Calculated properties

Ge2 Se1 Te1 (#11) by rev-vdW-DF2 (remark: doubtful: the gap is so narrow that the bands may be inverted) → orientationally averaged effective hole mass (harmonic average) 0.126 mₑ
Al1 Ga3 In2 N6 (#8) by PBEsol → orientationally averaged effective hole mass (harmonic average) 0.368 mₑ
Sb2 Se3 (#62), ultrathin sheet, 2-layer by PBE+D3 → orientationally averaged effective hole mass (harmonic average) 0.717 mₑ
Sb4 Se3 Te3 (#6), ultrathin sheet, 2-layer by PBE → orientationally averaged effective hole mass (harmonic average) 0.296 mₑ